| crystal | symmetry | system | functional | average outward displacement of the defect's nearest neighbors [Å] | maximum host-atom displacement Δr_max [Å] |
|---|---|---|---|---|---|
| Ge2SiN4 | Cc | neutral Ge-on-Si antisite, 28-atom cell | PBEsol | 0.091 | 0.096 |
| HfPtS2Se2 | Pm | neutral sulfur-on-platinum antisite defect, supercell of 24 atoms | r2SCAN+D3(BJ) | 0.041 | 0.295 |
| InGaAlP3 | P3m1 | neutral phosphorus-on-gallium antisite defect, supercell of 24 atoms | PBE | -0.023 | 0.173 |
| HgZnSiSe4 | I-4 | neutral mercury vacancy, supercell of 35 atoms | PBE | -0.279 | 0.331 |
| In2GaP2As | P3m1 | neutral phosphorus vacancy (next to 3 Ga and 1 In), supercell of 24 atoms | r²SCAN | -0.086 | 0.791 |
| PbGeC2 | P-4m2 | neutral lead vacancy, supercell of 32 atoms | PBEsol | -0.021 | 0.243 |
| TaW2N3 | P-6m2 | neutral tungsten vacancy, supercell of 24 atoms | PBE | 0.046 | 0.098 |
| Li2MnF4 | Cmmm | neutral manganese-on-lithium antisite defect, supercell of 28 atoms | PBEsol | 0.075 | 0.297 |